| formula | case | method | remark | energy barrier from the adsorbed state [eV] | relative energy of the transition state, with the separated reactants as zero [eV] | reverse barrier height referenced to the adsorbed products [eV] | overall barrier height with desorption, max(E_j − E_i) for state j after state i [eV] |
|---|---|---|---|---|---|---|---|
| α-cristobalite SiO2(101) with 4.9 single Si-OH groups per nm² | etch step (*O)SiF3 + HF(g) + H2O(g) → *OH + H2O(g) + SiF4(g) (HF breaking the last Si-O back bond, with H2O as the proton's relay; once the site has reacted with 2 HF), 1.63 nm² surface cell | HSE06-D3(BJ)//r2SCAN+rVV10 | r2SCAN+rVV10 missed its lab check on barriers | 1.09 | -0.20 | 0.77 | 1.26 |